We ran r²SCAN on Al substituting for Rh in Rh (space group Fm-3m) (1 in 27) and found that its density of states within about 0.4 eV of the Fermi level is 1.291 states/eV per atom.
We ran r²SCAN on neutral S_Cu in Cu2Cr3SbS8 (space group R-3m, No. 166) (supercell size: 28 atoms) and found that its density of states within about 0.4 eV of the Fermi level is 0.255 states/eV per atom, its spin polarisation near the Fermi level is 19.20 %, its net spin moment of the cell is 15.98 μB and its largest spin moment on one atom is 2.789 μB.
When a neutral Al-on-Ge antisite in Pd7AlGe2 (space group I4/mmm) (30-atom cell) is calculated with r²SCAN, the density of states within about 0.4 eV of the Fermi level is 0.273 states/eV per atom.
When Y2Ir6Al3B (space group P-6m2, No. 187) is calculated with rSCAN, the density of states within about 0.4 eV of the Fermi level is 0.457 states/eV per atom.